* Hf2Ta2CN in Cmmm: hybrid DFT (HSE06) atomic volume 14.7 Å³/atom